Calculated properties

| crystal | space group | system | theory | remark | A_iso(²⁹Si) [MHz] | anisotropic HF interaction constant b for ²⁹Si (defined by A∥ = a + 2b) [MHz] |
|---|---|---|---|---|---|---|
| diamond cubic Si | Fd-3m | B on Si's site next to N on Si's site, charge -1, spin 1/2, about C3v symmetry, nucleus: Si with 1 B at 2.01 Å and 3 Si at 2.36 to 2.38 Å, 2.01 Å from the atom with the most spin, mean of 3 alike | hybrid DFT (HSE06) | sensitive to the k-mesh; the isotropic part lacks core polarization | 28.1 | 0.62 |
| 4H-carborundum | - | H–O complex (H_i–O_C), 4H polytype, charge 0, spin 1/2, on the quasi-cubic site of C, about C1 symmetry, nucleus: Si with 4 C at 1.86 to 1.89 Å, 2.93 Å from the atom with the most spin | PBEsol on HSE06 geometries | this charge is never the stable one; the isotropic part lacks core polarization | -17.3 | -2.06 |